Simulation summary

| crystal | system | method | Bader charge of Ge (ground state) [e] | Bader charge of Ge (with the core hole, counting its charge) [e] |
|---|---|---|---|---|
| pristine p(2×2)-reconstructed Ge(100) with buckled dimers | surface Ge atom (bonded to 3 Ge, and to N of the adsorbate; 0.6 Å below the adsorbate-free surface's top heavy atom) beside intact adsorbed benzotriazole, 0.78 nm⁻² coverage | r2SCAN on r2SCAN+rVV10 geometries | 0.30 | 0.13 |